| Compound | Symmetry | Case | Method | Result |
|---|---|---|---|---|
| intermetallic Ti4NbCo3 | P4/mmm | - | PET-OMat-S (machine-learned potential) | E_form -0.29 eV per atom |
| Ti2Rh | I4/mmm | -3% uniaxial strain along [001], other dimensions held | hybrid DFT (HSE06) | softest optical mode frequency at q = 0 (negative if unstable) 189.5 cm-1 |
| intermetallic Ta2W3Ru2 | R-3m | - | BEEF-vdW | density of electronic states g(E) within roughly 0.2 eV on either side of the Fermi level 0.896 states/eV per atom |
| intermetallic Ba2Mg3In | R-3m | - | AM05 | E_form -0.21 eV per atom |
| SbSe2S3F | P1 | - | r2SCAN+D3(BJ) | softest optical mode frequency at q = 0 (negative if unstable) 33.15 cm-1 |
| VWSe3Te | P3m1 | with the lattice vectors of TaWSe3Te | r2SCAN+D3(BJ) | softest optical mode frequency at q = 0 (negative if unstable) 20.13 cm-1 |
| intermetallic TaNbTi | Imma | with the lattice vectors of TaNbMn | DFT-PBEsol | softest optical mode frequency at q = 0 (negative if unstable) 118.9 cm-1 |
| intermetallic Ta2CoRu5 | I4/mmm | - | PET-OMat-S (machine-learned potential) | E_form -0.17 eV per atom |